DFT results

ordered Hf0.5Zr0.5O2 (I4_1/a), uniaxial strain ∥ [001]: +1.5% | optB88-vdW | electron effective mass 0.88 mₑ
zinc-blende AlP (F-43m) | GGA-PBEsol | electron effective mass 0.32 mₑ
AlPb2TaO6 (Pmm2) | GGA-PBE (remark: doubtful) | electron effective mass 0.45 mₑ
Cd2Zn3Se4Te (Imm2), (001) plane strained biaxially by +3%, remaining dimensions unchanged | GGA-PBE | electron effective mass 0.05 mₑ
ordered AlP0.25As0.75 (Amm2) | LDA+SOC | electron effective mass 0.30 mₑ
ordered InP0.375As0.625 (Pm), ordering with Pm symmetry, 46% of pairs unlike | LAK | electron effective mass 0.06 mₑ
Hf2ZrSi3N8 (P1), (010) plane strained biaxially by +2%, remaining dimensions unchanged | GGA-PBEsol (remark: doubtful) | electron effective mass 1.10 mₑ
KAlHf2S5O (Amm2) | GGA-PBE (remark: doubtful) | electron effective mass 0.61 mₑ
CsCl-type rubidium iodide (Pm-3m) | GGA-PBE | electron effective mass 0.29 mₑ [measured: RbI (phase not stated): electron mass = 0.72 m_e (polaron mass, at 5 K or lower, cyclotron resonance)]
Hf3PtS8 (P2/m) | LDA+U | electron effective mass 0.66 mₑ
titanium orthosilicate (F-43m) | GGA-PBE | electron effective mass 3.75 mₑ
hafnium(IV) silicate (Cmmm) | GGA-PBEsol | electron effective mass 0.52 mₑ
GeSi9 (I-4m2) | GGA-PBE | electron effective mass 0.27 mₑ
Bi5SbSeTe8, two-dimensional structure, biaxial strain ε∥ = +1% | GGA-PBEsol | electron effective mass 0.09 mₑ
Y3Sc2GaN6 (P3m1), +1.6% biaxial strain in the (11-20) plane | GGA-PBE | electron effective mass 0.24 mₑ
Ba2ZnWO6 (Fm-3m) | WC | electron effective mass 1.41 mₑ